First-principles data

GaN in the P63mc structure containing 6.1×10²⁰ sulfur impurities per cubic centimeter on 1.39% of the nitrogen lattice positions, periodic charge-neutral doping, pristine r2SCAN lattice constants, SOC not included by TASK on r2SCAN geometries (remark: not checked against measurements) → Fermi level position above the conduction band edge of the undoped host in the rigid-band approximation (RBA) at the same electron count 0.943 eV, g(E$_F$) of the undoped host in the rigid-band model at equal electron concentration 1.3e+21 per eV per cm³
3C-SiC:As (F-43m, [As] = 3.0×10²¹ cm⁻³, 6.25% of C sites), periodic charge-neutral doping, pristine r2SCAN lattice constants, SOC not included by r²SCAN (remark: not checked against measurements; the Fermi level is uncertain) → Fermi level relative to the conduction band minimum 0.814 eV
F-43m InP host with tellurium incorporated at 3.7% of the phosphorus lattice positions (7.3×10²⁰ cm⁻³), non-SOC calculation, ordered array of charge-neutral dopants, undoped r2SCAN+rVV10 cell parameters by LAK on r2SCAN geometries (remark: not checked against measurements; the sampled k-points may miss some valleys) → Fermi level relative to the conduction band minimum 0.811 eV
Se-doped InAs (F-43m, 6.25% of As sites substituted, 1.1×10²¹ cm⁻³), non-SOC calculation, ordered array of charge-neutral dopants, undoped r2SCAN+rVV10 cell parameters by TASK on r2SCAN geometries (remark: not checked against measurements) → Fermi level position above the conduction band edge of the undoped host in the rigid-band approximation (RBA) at the same electron count 1.391 eV, g(E$_F$) of the undoped host in the rigid-band model at equal electron concentration 5.5e+21 per eV per cm³
InGaZnO$_4$ (space group R3m) doped with 1.4×10²¹ cm⁻³ W on 11.1% of the Zn sites, Ga and Zn on separate crystal planes, periodically arranged neutral dopants, cell fixed to the undoped r2SCAN one, site point group m, spin-orbit interaction omitted by r²SCAN (remark: not checked against measurements) → E$_F$ relative to the CB edge (undoped host, equal number of excess electrons, jellium countercharge) 1.887 eV
Si3Ge (P-4m2) with Te on 2.08% of the Ge sites (2.5×10²⁰ cm⁻³), ordered alloy, periodic array of neutral dopants, at the undoped r2SCAN lattice, no spin-orbit coupling by r²SCAN (remark: not checked against measurements; the Fermi level is uncertain; the sampled k-points may miss some valleys) → Fermi level relative to the conduction band minimum 0.303 eV
R3m InGaZnO$_4$ with Zr substituted for 4% of the Ga atoms (4.9×10²⁰ cm⁻³), gallium and zinc occupying different crystal layers, neutral dopant superlattice, r2SCAN cell parameters of the undoped host, SOC excluded by LAK on r2SCAN geometries (remark: not checked against measurements) → E$_F$ relative to the CB edge (undoped host, equal number of excess electrons, jellium countercharge) 0.763 eV
ZnO in the P63mc structure containing 8.8×10²⁰ antimony impurities per cubic centimeter on 2.08% of the zinc lattice positions, neutral dopants in a periodic supercell, lattice constants fixed at the undoped r2SCAN values, 3m site symmetry, without SOC by TASK on r2SCAN geometries (remark: not checked against measurements; another form is close in energy, and other methods may prefer it) → Fermi level position above the conduction band edge of the undoped host in the rigid-band approximation (RBA) at the same electron count 0.979 eV, g(E$_F$) of the undoped host in the rigid-band model at equal electron concentration 1.7e+21 per eV per cm³
β-Ga2O3 (C2/m) with Cl on 1.11% of the O sites (6.3×10²⁰ cm⁻³), periodic array of neutral dopants, site beside 3 Ga (1 of them tetrahedral), at the undoped r2SCAN lattice, no spin-orbit coupling by r²SCAN (remark: not checked against measurements) → E$_F$ relative to the CB edge (undoped host, equal number of excess electrons, jellium countercharge) 0.840 eV
3C-SiC:As (F-43m, [As] = 1.8×10²¹ cm⁻³, 3.7% of C sites), periodic charge-neutral doping, pristine r2SCAN lattice constants, SOC not included by LAK on r2SCAN geometries (remark: not checked against measurements) → E$_F$ relative to the CB edge (undoped host, equal number of excess electrons, jellium countercharge) 0.699 eV
4H-SiC (P63mc) with a substitutional P concentration of 1.3×10²¹/cm³ (2.78% of C lattice sites), periodic supercell, dopant charge state q = 0, h site next to 4 Si, undoped r2SCAN cell parameters, site point group 3m, SOC not included by r²SCAN (remark: not checked against measurements; another form is close in energy, and other methods may prefer it) → Fermi level relative to the conduction band minimum 0.346 eV
ZnO (P63mc) with Al on 1.39% of the Zn sites (5.9×10²⁰ cm⁻³), periodic array of neutral dopants, at the undoped r2SCAN lattice, no spin-orbit coupling by LAK on r2SCAN geometries (remark: not checked against measurements) → Fermi level relative to the conduction band minimum 0.829 eV
F-43m InAs host with silicon incorporated at 3.7% of the indium lattice positions (6.6×10²⁰ cm⁻³), non-SOC calculation, ordered array of charge-neutral dopants, undoped r2SCAN+rVV10 cell parameters by LAK on r2SCAN geometries (remark: not checked against measurements) → Fermi level position above the conduction band edge of the undoped host in the rigid-band approximation (RBA) at the same electron count 1.214 eV, g(E$_F$) of the undoped host in the rigid-band model at equal electron concentration 3.6e+21 per eV per cm³
P-doped 4H-SiC (P6₃mc, 1.56% of C sites substituted, 7.6×10²⁰ cm⁻³), periodic supercell, dopant charge state q = 0, h site next to 4 Si, undoped r2SCAN cell parameters, site point group 3m, SOC not included by TASK on r2SCAN geometries (remark: not checked against measurements; another form is close in energy, and other methods may prefer it) → Fermi level position above the conduction band edge of the undoped host in the rigid-band approximation (RBA) at the same electron count 0.336 eV, g(E$_F$) of the undoped host in the rigid-band model at equal electron concentration 5.2e+21 per eV per cm³
Si-doped InAs (F-43m, 6.25% of In sites substituted, 1.1×10²¹ cm⁻³), non-SOC calculation, ordered array of charge-neutral dopants, undoped r2SCAN+rVV10 cell parameters by HSE06 on r2SCAN geometries (remark: not checked against measurements; the sampled k-points may miss some valleys) → Fermi level relative to the conduction band minimum 1.490 eV
3C-SiC:Sb (F-43m, [Sb] = 1.5×10²¹ cm⁻³, 3.12% of Si sites), periodic charge-neutral doping, pristine r2SCAN lattice constants, SOC not included by HSE06 on r2SCAN geometries (remark: not checked against measurements) → Fermi level position above the conduction band edge of the undoped host in the rigid-band approximation (RBA) at the same electron count 0.658 eV, g(E$_F$) of the undoped host in the rigid-band model at equal electron concentration 3.9e+21 per eV per cm³